DFT results

compound; space group; system; theory; remark; result
monoclinic SrSnS2; P21/c; p-type conduction; r2SCAN+SOC; -; "Seebeck coefficient at 600 K (doping 1e+18 per cm³) 509 μV/K; Seebeck coefficient at 600 K (doping 1e+19 per cm³) 315 μV/K; Seebeck coefficient at 600 K (doping 1e+20 per cm³) 147 μV/K; Seebeck coefficient at 600 K (doping 1e+21 per cm³) 69 μV/K"
AgInHfS4; Imma; holes; HSE06+SOC; -; "Seebeck coefficient at 600 K (doping 1e+18 per cm³) 708 μV/K; Seebeck coefficient at 600 K (doping 1e+19 per cm³) 511 μV/K; Seebeck coefficient at 600 K (doping 1e+20 per cm³) 320 μV/K; Seebeck coefficient at 600 K (doping 1e+21 per cm³) 149 μV/K"
triclinic BaAg2SiSeS3; P1; p-type conduction; HSE06+SOC; -; "Seebeck coefficient at 600 K (doping 1e+18 per cm³) 478 μV/K; Seebeck coefficient at 600 K (doping 1e+19 per cm³) 284 μV/K; Seebeck coefficient at 600 K (doping 1e+20 per cm³) 114 μV/K"
monoclinic germanium monoarsenide; -; electron carriers; HSE06+SOC; -; "Seebeck coefficient at 600 K (doping 1e+18 per cm³) -571 μV/K; Seebeck coefficient at 600 K (doping 1e+19 per cm³) -383 μV/K; Seebeck coefficient at 600 K (doping 1e+20 per cm³) -222 μV/K; Seebeck coefficient at 600 K (doping 1e+21 per cm³) -93 μV/K"
monoclinic C2H10Li2N2O8S2; C2/c; p-type conduction; HSE06+SOC; The holes are so heavy that they may hop rather than move in bands, which the calculation assumes; "Seebeck coefficient at 600 K (doping 1e+18 per cm³) 887 μV/K; Seebeck coefficient at 600 K (doping 1e+19 per cm³) 688 μV/K; Seebeck coefficient at 600 K (doping 1e+20 per cm³) 490 μV/K; Seebeck coefficient at 600 K (doping 1e+21 per cm³) 292 μV/K"
ZrSe2; P63mc; holes; r2SCAN+SOC; The undoped crystal's own electrons and holes change the coefficient by 10 μV/K or more up to 10¹⁸ per cm³ at 600 K and up to 10¹⁹ at 900 K, and the second set's often at heavier doping and lower temperature too. Those values hang on the gap, and on giving electrons and holes the same relaxation time. r2SCAN usually makes a gap too narrow. HSE06 gives these bands a gap of 0.92 eV; "Seebeck coefficient at 600 K (doping 1e+18 per cm³) 404 μV/K; Seebeck coefficient at 600 K (doping 1e+19 per cm³) 383 μV/K; Seebeck coefficient at 600 K (doping 1e+20 per cm³) 202 μV/K; Seebeck coefficient at 600 K (doping 1e+21 per cm³) 60 μV/K"
monoclinic TeOF2; P21; electron carriers; r2SCAN+SOC; -; "Seebeck coefficient at 600 K (doping 1e+18 per cm³) -692 μV/K; Seebeck coefficient at 600 K (doping 1e+19 per cm³) -494 μV/K; Seebeck coefficient at 600 K (doping 1e+20 per cm³) -298 μV/K; Seebeck coefficient at 600 K (doping 1e+21 per cm³) -123 μV/K"
rock-salt caesium fluoride; -; p-type conduction; r2SCAN+SOC; -; "Seebeck coefficient at 600 K (doping 1e+18 per cm³) 855 μV/K; Seebeck coefficient at 600 K (doping 1e+19 per cm³) 657 μV/K; Seebeck coefficient at 600 K (doping 1e+20 per cm³) 459 μV/K; Seebeck coefficient at 600 K (doping 1e+21 per cm³) 266 μV/K"